Computed values

Compound & Symmetry & System & Theory & Remark & Result & lab value \\
\hline
elementary step CH3NH2* → CH3* + NH2* on CoAl(110) with mixed Al/Co termination & - & - & RPBE//rev-vdW-DF2 & - & E_a from the adsorbed reactant 2.18 eV; energy of the activated complex relative to the reactant in the gas phase 1.69 eV & - \\
surface-fluorinated bixbyite Y2O3(111) (F coverage: 3.1 atoms/nm²) & - & reaction Y* + F* + Hhfac(g) → Y(hfac)* + HF(g) at a top Y atom (originally bonded to 3 O and 3 F), 1.94 nm² cell & HSE06-D3(BJ)//r2SCAN+rVV10 & not checked against measurements; a state may be metastable & ligand uptake energy (negative = exothermic) 0.11 eV & - \\
chlorine-covered silicon (001) 2×1 surface & - & reaction Ge2H6(g) + Cl* → GeH3* + GeH3Cl(g) (exchange with a surface group; the two bonds swap partners) at a surface Si atom, 2.36 nm² cell & r2SCAN+rVV10 & - & zero-point energy correction to the activation energy from the adsorbed state -0.02 eV; ZPE correction to the transition state energy, referenced to the separated reactants -0.01 eV; ZPE contribution to the adsorption energy of the precursor state before reaction 0.01 eV & - \\
bare TiN(100) & - & surface Ti atom (bonded to 5 N, and to F of the adsorbate; 0.1 Å below the adsorbate-free surface's top heavy atom; one of 2 alike) beside intact adsorbed BF3, coverage 0.86 per nm² & r2SCAN on r2SCAN+rVV10 geometries & - & ground-state Bader charge of Ti 1.87 e; Bader charge on Ti in the core-hole state, including the charge of the hole 1.50 e & - \\
wurtzite AlN with In on 16.7% of the cation sites, with the dopants filling adjacent basal planes in turn & - & stress-free, Al40In8N48 cell, single domain & LDA & the same calculation in r2SCAN+rVV10 missed its lab check & piezoelectric charge constant d33 5.4 pm/V; piezoelectric charge constant d31 -2.5 pm/V; piezoelectric charge constant d15 -4.4 pm/V; d33,f piezo coefficient of a clamped thin film (c-axis direction) 3.88 pm/V & - \\
intermediate in the aqueous oxidation of the Si-H bond of Si(OSiH3)(SiH3)2-H (a cluster model of silicon's native oxide) by H2O2 & - & 3 further explicit waters, etchant at 1 mol/L, multistep oxidation; at this point: adduct & ωB97M-V/SMD//B3LYP-D4 & - & Wiberg bond index (WBI) for the Si-H bond to the departing group 0.89; central Si atomic charge (IAO) 0.69 e; net atomic charge of the leaving H from IAO population analysis -0.18 e & - \\
SrCd & Pm-3m & - & PBEsol + Boltzmann transport with electron-phonon scattering & the same calculation in r2SCAN missed its lab check on Hall coefficients for a constant mean free path & ordinary Hall effect (OHE) coefficient at 295 K (weak field, negative for electrons) 1.14 ×10⁻¹⁰ m³/C; μ_Hall (T = 295 K, e-ph scattering only) 5.7 cm²/Vs & - \\
fragmentation of gaseous NbF4(NCO) into NbF4 and NCO⁻ upon electron capture & - & - & B2GP-PLYP-D3(BJ)//ωB97X-D3(BJ) & not checked against measurements & thermochemical threshold at 0 K 0.42 eV & - \\
lanthanum-doped GaN, hexagonal BN-like polymorph with planarity enforced, 16.7% cation-site doping & - & clamped to the wurtzite phase's (0001) plane at 0% biaxial strain, one quasi-random Ga40La8N48 cell & LDA & not checked against measurements & energy referenced to the wurtzite film 446.5 meV per formula unit & - \\
NbSi2 & P6422 & (10-11) face, outer planes as cut: NbSi/Nb/NbSi/Si at depths of 0.0/0.6/1.2/1.7 Å & r2SCAN+rVV10//rev-vdW-DF2 & not checked against measurements & electron work function 4.05 eV & NbSi2 (P6222): work function = 4.2 eV \\
amorphous In-Ga-Zn oxide (In:Ga:Zn = 10:1:1) & - & O atom (bonded to 3 In; to 3 In and 1 Ga without the defect; 1.90 Å from the defect) at an O vacancy (charge +2; the missing O was bonded to 4 In; nearest metals In at 2.1 Å, In at 2.3 Å, In at 2.7 Å, In at 2.9 Å and In at 3.2 Å) & r²SCAN & such values missed their lab check; a learned potential made the glass & oxygen-17 quadrupolar coupling C_Q -3.16 MHz; η_Q 0.40 & - \\
tetragonal (P42/nmc) ZrO2 doped with 6.25 at.% Ge (cation basis) & - & clamped to the polar phase's (111) plane at -1% biaxial strain, in its own lowest orientation, one quasi-random Zr30Ge2O64 cell & r2SCAN+rVV10 & this method missed its lab check; functionals disagree widely & ⟨ε^S⟩, static relative permittivity 46.5; static relative permittivity perpendicular to the film plane, strain held fixed, 4-fold axis inclined about 55° to the normal 58.4; lowest principal clamped static permittivity ε^S 18.8; intermediate principal low-frequency dielectric constant at constant strain, ionic plus electronic 42.1; largest principal static dielectric constant at fixed strain 78.8 & - \\
clean W(110) surface & - & reaction C2H5O* + H2 → EtOH + H* at a full inhibitor layer of ethanol (bound by EtOH → C2H5O* + ½ H2; 6.7 per nm²), 1.48 nm² cell & RPBE//r2SCAN+rVV10 & r2SCAN+rVV10 missed its lab check on layers' densities and losses & energy of the adsorbed products relative to the separated reactants 0.22 eV; reaction energy between isolated reactants and isolated products -0.66 eV; reaction energy including product desorption, relative to the separated reactants, with the surface annealed -0.81 eV; desorption energy E_des of the gas-phase product -0.88 eV & - \\
breaking of the Si-N bond by OH⁻(aq) in SiN_x modeled as the cluster SiF3-N(SiH3)2 & - & 3 further explicit waters, etchant at 1 mol/L, associative path & DLPNO-CCSD(T)/CBS//B3LYP-D4 plus ωB97M-V/SMD solvation & this method missed its lab check; ωB97M-V's Si-N barriers are far below those from measured etch rates & maximum Gibbs energy rise from the reactants or any minimum to a later transition state at 25 °C 93.8 kJ/mol; lg(k/s⁻¹) per bond from Eyring theory at 25 °C and c(etchant) = 1 mol/L -3.6 & - \\
a-Ga-Zn-O (cation ratio Ga:Zn = 1:1) & - & O atom (neighbours Ga at 1.85 Å (which has 4 O), Ga at 1.87 Å (3 O), Zn at 1.95 Å (4 O); 1.81 Å from the defect) at an O vacancy holding one H (charge -1; as H on metal; the missing O was bonded to 2 Ga and 1 Zn; nearest metals Ga at 1.9 Å, Zn at 1.9 Å, Ga at 2.4 Å, Zn at 3.2 Å and Ga at 3.3 Å) & HSE06 on r2SCAN geometries & such values missed their lab check; a learned potential made the glass; metals trap two of the electrons, and in HSE06 such forms are almost never as stable as charge +1 & oxygen-17 quadrupolar coupling C_Q 5.42 MHz; η_Q 0.35 & - \\
an isolated pair of neutral Si and Zr atoms & - & lowest electronic state found & scalar-relativistic r2SCAN & - & energy of the highest occupied orbital at an internuclear distance of 1.1 Å -3.11 eV; energy of the highest occupied orbital at an internuclear distance of 1.2 Å -3.46 eV; energy of the highest occupied orbital at an internuclear distance of 1.3 Å -3.56 eV; energy of the highest occupied orbital at an internuclear distance of 1.4 Å -3.47 eV; energy of the highest occupied orbital at an internuclear distance of 1.5 Å -3.16 eV; energy of the highest occupied orbital at an internuclear distance of 1.6 Å -3.66 eV & - \\
a-AlN & - & reaction Al-N + H2O → Al-OH + H-N of one molecule with one Al-N bond, at one 1.83 Å bond picked as typical, with the attacked Al bonded to 4 N, and the leaving N to 4 Al at angles of 104°, 108° and 114° to the bond & PBE0-D3(BJ) on r2SCAN+rVV10 geometries & a learned potential made the glass; the molecule falls apart with no barrier; the attacked bond doesn't fully break & computed Γ-point band gap of the product supercell 3.93 eV & - \\
Si-Si oxidation in the Si(OH)3-SiH3 silicon cluster model by H2O2(aq) & - & 1 further explicit water, etchant at 1 mol/L, multistep oxidation & ωB97M-V/C-PCM//B3LYP-D4 & this method missed its lab check; the change with temperature is unreliable & lg(k/s⁻¹) per bond from Eyring theory at 80 °C and c(etchant) = 1 mol/L -5.3 & - \\
methylated a-SiO2 slab modeling SiOCH, bearing 2.8 Si-CH3 groups and 1.4 OH groups per nm² & - & tricarbonyl(1,3-cyclohexadiene)ruthenium adsorbed on a full inhibitor layer of (dimethylamino)trimethylsilane (bound by SiMe3(NMe2) + H* → SiC3H9* + C2H7N; 0.7 per nm²), 1.45 nm² cell & r2SCAN+rVV10 & one patch of a glass that a learned potential made; the slab may have a lower form & d(C_ads–O_surf), shortest 3.03 Å; precursor Ru height above the top non-hydrogen atom of the undisturbed layer 0.4 Å; net charge of the adsorbed molecule by Bader charge analysis 0.00 e & - \\
Σ5 (310)[001] symmetric tilt grain boundary in CsCl-type RhAl & - & - & r²SCAN & not checked against measurements & γ_GB 1.503 J m-2; excess volume per unit area 0.47 Å & - \\
MoF6 adsorbed on Mo(110), with half a layer of O in threefold hollows (2×1) & - & coverage 0.89 per nm², reacted: split into MoF4 (on Mo and O) and 2 × F (on Mo), 2 Mo-F bonds opened & r2SCAN+rVV10 & not checked against measurements; other products may be lower & E_ads for reactive adsorption from the gas phase (negative if exothermic) -3.07 eV & - \\
unsupported (011) thin film of polar orthorhombic HfO2 (space group Pmn21) with a thickness of 5 metal-atom layers & - & indexed on a 3.4 × 5.1 × 3.8 Å cell, bare, faces named by its polarization as cut & r2SCAN+rVV10 & not checked against measurements; the film left that phase as it relaxed, and what it became depends on the search & ⟨q_Bader⟩ of cations in cation layer 1 (numbered from the surface that P points to) 2.63 e; ⟨q_Bader⟩ of cations in cation layer 2 (numbered from the surface that P points to) 2.66 e; ⟨q_Bader⟩ of cations in cation layer 3 (numbered from the surface that P points to) 2.66 e; ⟨q_Bader⟩ of cations in cation layer 4 (numbered from the surface that P points to) 2.66 e; ⟨q_Bader⟩ of cations in cation layer 5 (numbered from the surface that P points to) 2.63 e & - \\
N2 on Te's site in free-standing monolayer 2H-MoTe2 & - & - & rev-vdW-DF2 & a lower bound, as the guest's own compounds aren't counted; not checked against measurements & E^f(q = 0) at the Mo-rich limit, N chemical potential set by gaseous N2 2.10 eV; E^f(q = 0) at the Te-rich limit, N chemical potential set by gaseous N2 2.37 eV & - \\
A-La2O3 & - & nearest-neighbor V_La–H_i pair, charge -2 & r²SCAN & - & net Bader charge of one oxygen atom located 3.6 Å from the centre of the defect -1.42 e; net Bader charge of one lanthanum atom located 3.6 Å from the centre of the defect 2.09 e; net Bader charge of one oxygen atom located 3.8 Å from the centre of the defect -1.37 e; net Bader charge of one lanthanum atom located 4.0 Å from the centre of the defect 2.10 e; average Bader charge of 2 O atoms 4.1 Å from the defect center -1.37 e; net Bader charge of one lanthanum atom located 5.4 Å from the centre of the defect 2.07 e & - \\
HfO2 (tetragonal, P42/nmc) with [Al] = 6.25% of cation sites, compensating [V_O] = 1.56% of O sites and the dopants filling consecutive cation planes normal to the FE-phase b axis one by one & - & stress-free, Hf30Al2O63 cell & LDA & the same calculation in r2SCAN+rVV10 missed its lab check; the cell is held, and may deform if free; linear only in small fields & ⟨ε^S⟩, static relative permittivity 42.8; lowest principal clamped static permittivity ε^S 20.9; intermediate principal low-frequency dielectric constant at constant strain, ionic plus electronic 48.3; largest principal static dielectric constant at fixed strain 59.1 & - \\
an O vacancy near the interface of amorphous SiO2 on amorphous InGaZnO4 & - & 4.2 Å into the amorphous InGaZnO4 from interface 1, at a site bonded to 1 Ga + 2 In & r²SCAN & one site in one model; one charge is only metastable; the glass itself may hold the carrier; a nearby site is lower; a lower state of another sort isn't counted; not converged with the cell's size; a lower structure may be missing; the same calculation in HSE06 missed its lab check & E_t − E_v (+2/0), a-InGaZnO4 1.65 eV & - \\
amorphous InGaZnO4 (cooled at 3 K/ps) & - & O atom (bonded to 2 In and 2 Ga; 1.77 Å from the defect) at an O vacancy holding one H (charge +1; as H on metal; the missing O was bonded to 3 Ga; nearest metals Ga at 1.6 Å, Ga at 2.1 Å, Ga at 2.7 Å, Ga at 2.8 Å and In at 3.3 Å) & LAK on r2SCAN geometries & such values missed their lab check; a learned potential made the glass; includes a lasting rearrangement of the glass & oxygen-17 quadrupolar coupling C_Q 2.80 MHz & - \\
the aqueous equilibrium [BF2(OH)(H2O)] + HF ⇌ [BF3(H2O)] + H2O & - & - & PBE0-D3(BJ)/SMD//B3LYP-D4 with 12 explicit outer waters & not checked against measurements, and ωB97M-V/SMD's mean absolute error on binding constants is 1.8 log units & log10(K_eq) at T = 25 °C 1.9 & - \\
reaction Al(N(CH3)2)2(MeCp)* → Al(N(CH3)2)(MeCp)* + N(CH3)2* on Al/Sc-terminated Al3Sc(111) & - & - & rev-vdW-DF2 & - & length of the breaking Al-N bond in the transition state 2.77 Å; imaginary frequency of the transition state (magnitude, rigid slab) 121 cm⁻¹; transition-state net Bader charge of the adsorbate -1.26 e; zero-point energy correction to the forward activation energy -0.06 eV & - \\
near-interface oxygen vacancy in a-Al2O3/a-InGaZn4O7 & - & 2.6 Å into the amorphous InGaZn4O7 from interface 2, at a site bonded to 3 In & HISS & one site in one model; a metastable level in HSE06; the glass itself may hold the carrier; the same calculation in HSE06 missed its lab check & E_t − E_v (+1/0), a-InGaZn4O7 2.98 eV & - \\
AlH2Br* → AlHBr* + H* step on the Al-terminated γ-TiAl(110) slab & - & - & RPBE//rev-vdW-DF2 & this method puts whole depositions too far uphill; a bond is so stretched that an adsorbate may be little more than its pieces & ΔE_r (each adsorbed species calculated separately) -0.30 eV & - \\
gaseous SiH3(NHMe) & - & name: (methylamino)silane & binary-encounter-Bethe (BEB) theory on Hartree-Fock orbitals with an ωB97M-V threshold & not checked against measurements & maximum total electron-impact ionization cross section 9.40 Å²; electron energy at the ionization cross section maximum 70 eV & - \\